Calculated properties

ceria (CeO₂) (#225), -0.75% biaxial strain in the (001) plane | WC | theoretical VBM–CBM gap 1.95 eV; vs experiment: unstrained CeO2 (Fm-3m): band gap 3.19 eV
MgPb₂S₂Se (#139) | PBEsol | theoretical VBM–CBM gap 0.88 eV